compound & symmetry & system & theory & remark & result \\
\hline
As1 B7 N2 P4 & R3m, no. 160 & - & PET-OMat-S (machine-learned potential) & - & lowest zone-center optical phonon frequency (negative if imaginary) 101.0 cm^-1 \\
Hg2 S2 Se3 Zn3 & R3m, no. 160 & - & PBEsol & - & lowest zone-center optical phonon frequency (negative if imaginary) 21.17 cm^-1 \\
Ag1 Al1 Au2 & C2/m, no. 12 & lattice fixed to that of Au$_{2}$AgZn & HSE06 & - & lowest zone-center optical phonon frequency (negative if imaginary) 76.63 cm^-1 \\
MnAg2AuS4 & I-42m & -0.5% biaxial strain in the (001) plane & HSE06 & - & lowest zone-center optical phonon frequency (negative if imaginary) -48.10 cm^-1 \\
BiAsO4 & I41/a & - & r2SCAN & - & lowest zone-center optical phonon frequency (negative if imaginary) 77.30 cm^-1 \\
Ge7 Si1 & P-4m2, no. 115 & -3% [110] uniaxial strain, lateral dimensions fixed & Tersoff (force field) & - & lowest zone-center optical phonon frequency (negative if imaginary) 100.2 cm^-1 \\
Mo3 Ti1 & Fm-3m, no. 225 & - & PBEsol & - & lowest zone-center optical phonon frequency (negative if imaginary) 208.9 cm^-1 \\
ZrAuZn2 & P4/mmm & - & PBEsol & - & lowest zone-center optical phonon frequency (negative if imaginary) 86.31 cm^-1; phonon-limited basal-plane resistivity at 300 K 29.32 μΩ-cm; ρ$_{ph}$(300 K) along c 71.78 μΩ-cm; electron-phonon mass enhancement parameter λ 0.989; electronic mean free path at T = 300 K 2.734 nm \\
Au2 In1 Mg3 & P4/mmm, no. 123 & - & PBEsol & - & lowest zone-center optical phonon frequency (negative if imaginary) 52.71 cm^-1 \\
Ru2 V1 Zn1 & P4/mmm, no. 123 & -1.5% axial strain in the [110] direction & HSE03 & - & lowest zone-center optical phonon frequency (negative if imaginary) 87.59 cm^-1 \\
Rb2AgAuSe2 & P-6m2 & - & r2SCAN & - & lowest zone-center optical phonon frequency (negative if imaginary) 36.56 cm^-1 \\
Nb1 O4 Rb3 & Imm2, no. 44 & - & r2SCAN & - & lowest zone-center optical phonon frequency (negative if imaginary) -79.36 cm^-1; average high-frequency dielectric constant 2.572; isotropically averaged refractive index n(λ → ∞) 1.604 \\
Pt1 Se8 Ti3 & P-3m1, no. 164 & - & HSE06+D3(BJ) & - & lowest zone-center optical phonon frequency (negative if imaginary) 26.07 cm^-1 \\
Ag2 Ge1 Hg1 S2 Te2 & C2, no. 5 & -4.5% axial strain in the [010] direction & r2SCAN & - & lowest zone-center optical phonon frequency (negative if imaginary) 23.45 cm^-1 \\
Ca1 H6 Ir1 K1 & F-43m, no. 216 & - & r2SCAN & - & lowest zone-center optical phonon frequency (negative if imaginary) 128.0 cm^-1; average high-frequency dielectric constant 3.484; isotropically averaged refractive index n(λ → ∞) 1.867; n$_{e}$ − n$_{o}$ 0.000 \\
Mg1 N1 Zr3 & Pmmm, no. 47 & under biaxial strain of -1.2% in the (100) plane & PBEsol & - & lowest zone-center optical phonon frequency (negative if imaginary) 138.3 cm^-1 \\
H4 La2 S2 Sr1 & I4/mmm, no. 139 & - & r2SCAN & - & lowest zone-center optical phonon frequency (negative if imaginary) 75.15 cm^-1 \\
Br3 Cd1 Cl3 P1 Rb1 & P1, no. 1 & - & PET-OMAD-S (machine-learned potential) & - & lowest zone-center optical phonon frequency (negative if imaginary) 21.08 cm^-1 \\
Rh2Sn3Pb & Fmm2 & at 6 GPa & r2SCAN & - & lowest zone-center optical phonon frequency (negative if imaginary) 88.19 cm^-1 \\
O6 Pd1 V2 & P-1, no. 2 & lattice fixed to that of CuV$_{2}$O$_{6}$ & r2SCAN & - & lowest zone-center optical phonon frequency (negative if imaginary) 99.07 cm^-1 \\
Cd3 S2 Te2 Zn1 & P3m1, no. 156 & pressure: 4.5 GPa & PBEsol & - & lowest zone-center optical phonon frequency (negative if imaginary) 11.43 cm^-1 \\
Ge1 Mg1 O8 P2 & C2/m, no. 12 & +1% axial strain in the [001] direction & r2SCAN & - & lowest zone-center optical phonon frequency (negative if imaginary) 147.9 cm^-1; average high-frequency dielectric constant 2.896; isotropically averaged refractive index n(λ → ∞) 1.702 \\
Ge1 Ni1 Pt1 Si1 & Pmm2, no. 25 & - & PBEsol & - & lowest zone-center optical phonon frequency (negative if imaginary) 126.7 cm^-1 \\
Rb2K2Sr3CaBi4 & Fmm2 & - & MACE-MPA-0+D3(BJ) (machine-learned potential) & - & lowest zone-center optical phonon frequency (negative if imaginary) 41.47 cm^-1 \\
C2 Cu1 Na1 & P4/mmm, no. 123 & (110) biaxial strain, ε$_{∥}$ = +2%, ε$_{⊥}$ = 0 & PBEsol & - & lowest zone-center optical phonon frequency (negative if imaginary) 92.19 cm^-1 \\
As1 Gd2 N1 & P4/mmm, no. 123 & - & PET-OMat-S (machine-learned potential) & - & lowest zone-center optical phonon frequency (negative if imaginary) -190.8 cm^-1 \\
Mo1 Ru3 & P6$_{3}$/mmc, no. 194 & - & HSE06 & - & lowest zone-center optical phonon frequency (negative if imaginary) 118.9 cm^-1 \\
Ge2Si2C & R3m & - & PBEsol & - & lowest zone-center optical phonon frequency (negative if imaginary) 45.05 cm^-1 \\
Mo2 Ni1 Pt1 & Pmmm, no. 47 & - & MACE-MPA-0 (machine-learned potential) & - & lowest zone-center optical phonon frequency (negative if imaginary) 100.8 cm^-1 \\
Cu1 Ru1 & Pmma, no. 51 & - & PBEsol & - & lowest zone-center optical phonon frequency (negative if imaginary) 124.5 cm^-1 \\
iron monoboride (FeB) & Cmcm, no. 63 & sheared by +4.5% between the [100] and [001] axes & HSE06 & doubtful: the cells may be in different spin or electronic states, so their differences needn't come from the stated change & lowest zone-center optical phonon frequency (negative if imaginary) 105.5 cm^-1 \\
Bi1 Ca2 O6 Ta1 & R-3, no. 148 & - & r2SCAN+D3(BJ)-ATM & - & lowest zone-center optical phonon frequency (negative if imaginary) 81.28 cm^-1; average high-frequency dielectric constant 4.992; isotropically averaged refractive index n(λ → ∞) 2.234; n$_{e}$ − n$_{o}$ -0.037 \\